Computed values

* wurtzite ZnS with Ca on 8.33% of the cation sites, stress-free, one quasi-random Zn44Ca4S48 cell: DFT-r2SCAN (remark: not checked against measurements) kt² 2.8 %